First-principles data

TiZrNi$_2$O$_6$ (R3) / optB88-vdW (remark: doubtful: it includes the strain energy of another functional's geometry) / energy relative to the composition-weighted average of NiTiO$_3$ and NiZrO$_3$ in their R-3 forms -1.214 meV per atom